trigonal TiRhMnO₆ (space group #163) by r2SCAN+U -> field gradient Vzz (Mn) -0.09 ×10²¹ V/m², field gradient's asymmetry (Mn) 0.00, quadrupole coupling size (Mn) 0.685 MHz, highest NQR line (Mn) 0.206 MHz, field gradient Vzz (Rh) 7.23 ×10²¹ V/m², field gradient's asymmetry (Rh) 0.00
monoclinic C₇H₄S₃ (space group #15) by r2SCAN+rVV10 -> shear modulus 5.2 GPa, Young's modulus 13.8 GPa, Poisson ratio 0.32, density 1.71 g/cm³, hydrostatic bulk modulus 12.5 GPa, universal anisotropy index 3.2
NaH (space group Fm-3m) by r2SCAN shifted to the HSE06 gap -> onset of direct absorption at 10 per μm 5.83 eV, direct absorption at 589 nm 0.00 per μm, efficiency of an ideal solar cell 0.5 μm thick by direct absorption 0.0 %
monoclinic ZnMg₁₁Sr (space group #12) by DFT-r2SCAN -> mean Bader charge (Sr) 1.25 e, mean Bader charge (Zn) -4.13 e
orthorhombic Zr₂ZnSrN₄ (space group #63) by r2SCAN with spin–orbit coupling -> valence spin splitting 0.00 meV, valence spin splitting coefficient α 0.00 eV Å, conduction spin splitting 0.00 meV, conduction spin splitting coefficient α 0.00 eV Å
monoclinic NiCaSi (space group #12) by DFT-r2SCAN -> interband ε2 (0.5 eV) 27, interband ε2 (0.75 eV) 29, interband ε2 (1 eV) 24, interband ε2 (1.25 eV) 20, interband ε2 (1.5 eV) 18, interband ε2 (2 eV) 13
monoclinic TiMn₂Te₄ (space group #12) by DFT-r2SCAN -> elastic constant (C44) 20.2 GPa, elastic constant (C55) 24.7 GPa, elastic constant (C66) 29.4 GPa, elastic constant (C15) -1.4 GPa, elastic constant (C25) 2.0 GPa, elastic constant (C35) 4.3 GPa
monoclinic Ag₅Cu (space group #12) by DFT-r2SCAN -> mean Bader basin volume (Cu) 13.3 Å³, mean Bader basin volume (Ag) 17.0 Å³
ThPb (space group I41/amd) by DFT-r2SCAN -> formation energy -0.35 eV per atom
rhombohedral BiCa₂SbO₆ (space group #146) by r2SCAN shifted to the HSE06 gap with spin–orbit coupling -> refractive index at long wavelengths 2.10, electronic permittivity 4.42, refractive index at 589 nm 2.19, birefringence at long wavelengths 0.030, birefringence at 589 nm 0.025, Abbe number 16
monoclinic AgSeO₄ (space group #14) by r2SCAN+rVV10 -> largest spin moment within a sphere 0.36 μB
C14 Laves phase Mg₂Dy by DFT-r2SCAN -> plasma frequency 3.25 eV, rms Fermi velocity 3.39 ×10⁵ m/s, resistivity times mean free path 16.6 ×10⁻¹⁶ Ω m², lowest plasma frequency 3.04 eV, highest plasma frequency 3.35 eV, resistivity times mean free path along best axis 15.8 ×10⁻¹⁶ Ω m²
monoclinic NiCo₅ (space group #8) by DFT-r2SCAN -> bulk modulus 225 GPa
orthorhombic PtCu₂Si (space group #71) by DFT-r2SCAN -> formation energy -0.27 eV per atom
monoclinic ordered MgGa₀.₅Al₀.₅ (space group #11) by DFT-r2SCAN -> interband ε2 (3 eV) 15, interband ε2 (5 eV) 2.6
Rb2LaNb2O7 (space group Cmcm) by DFT-r2SCAN -> electrons per atom (filled shells, Nb 4d) 2.7, band centre from the Fermi level (filled shells, Nb 4d) -6.42 eV, electrons per atom (filled shells, O 2p) 4.9, band centre from the Fermi level (filled shells, O 2p) -5.74 eV
orthorhombic Al₄Zn₂La (space group #65) by DFT-r2SCAN -> elastic constant (C11) 116 GPa, elastic constant (C12) 71.4 GPa, elastic constant (C13) 50.8 GPa, elastic constant (C22) 115 GPa, elastic constant (C23) 66.8 GPa, elastic constant (C33) 117 GPa
FrK2Au3Bi2 (space group R-3m) by r2SCAN+rVV10 shifted to the HSE06 gap -> calculated onset above band gap 0.22 eV, onset of direct absorption at 10 per μm 1.77 eV, direct absorption at 589 nm 36 per μm, efficiency of an ideal solar cell 0.5 μm thick by direct absorption 26.5 %
tetragonal W₄ZrO₁₂ (space group #139) by r2SCAN+U -> electron effective mass 0.49 electron masses
hexagonal Sn₂FeLa₆ (space group #189) by DFT-r2SCAN -> plasma frequency 1.64 eV, rms Fermi velocity 2.33 ×10⁵ m/s, resistivity times mean free path 46.6 ×10⁻¹⁶ Ω m², lowest plasma frequency 1.16 eV, highest plasma frequency 2.32 eV, resistivity times mean free path along best axis 26.0 ×10⁻¹⁶ Ω m²
tetragonal CrCoCuO₄ (space group #91) by DFT-HSE06 -> calculated least direct gap 2.25 eV
TlCuScS3 (space group P21/m) by DFT-r2SCAN -> electrons per atom (filled shells, S 3p) 4.8, band centre from the Fermi level (filled shells, S 3p) -2.49 eV
orthorhombic GaLuCaO₄ (space group #62) by DFT-HSE06 -> calculated band gap 5.17 eV
tetragonal SnZn₂Rh₄Fe (space group #123) by DFT-r2SCAN -> electrons per atom (filled shells, Fe 3d) 6.4, band centre from the Fermi level (filled shells, Fe 3d) -3.90 eV, electrons per atom (filled shells, Rh 4d) 8.6, band centre from the Fermi level (filled shells, Rh 4d) -2.65 eV, electrons per atom (filled shells, Zn 3d) 10, band centre from the Fermi level (filled shells, Zn 3d) -7.27 eV
Sr3In7Ga4 (space group C2/m) by DFT-r2SCAN -> electrons per atom (filled shells, Ga 4p) 2.4, band centre from the Fermi level (filled shells, Ga 4p) -2.86 eV
HgThF6 (space group Fm-3m) by DFT-r2SCAN -> nearest neighbours (Th–F) 2.23 Å, nearest neighbours (Hg–F) 2.30 Å
tetragonal ordered SrPt₂Sn₁.₅Si₀.₅ (space group #115) by DFT-r2SCAN -> plasma frequency 4.74 eV, rms Fermi velocity 6.82 ×10⁵ m/s, resistivity times mean free path 15.4 ×10⁻¹⁶ Ω m², lowest plasma frequency 2.85 eV, highest plasma frequency 5.44 eV, resistivity times mean free path along best axis 11.4 ×10⁻¹⁶ Ω m²
monoclinic GdRbCl₄ (space group #13) by r2SCAN+rVV10 -> formation energy -2.55 eV per atom
YCo4B4 (space group P42/n) by DFT-r2SCAN -> nearest neighbours (B–B) 1.77 Å, nearest neighbours (Co–B) 1.97 Å, nearest neighbours (Y–B) 2.74 Å
hexagonal Cu₂Ni₃La (space group #191) by DFT-r2SCAN -> elastic constant (C11) 202 GPa, elastic constant (C12) 105 GPa, elastic constant (C13) 89.9 GPa, elastic constant (C33) 250 GPa, elastic constant (C44) 53.3 GPa
trigonal PuNiCs₂O₆ (space group #164) by r2SCAN+U -> nearest neighbours (Pu–O) 1.97 Å, nearest neighbours (Ni–O) 2.06 Å, nearest neighbours (Cs–O) 3.24 Å
MgGaSn4 (space group P21/c) by DFT-r2SCAN -> resistivity times mean free path along worst axis 19.7 ×10⁻¹⁶ Ω m²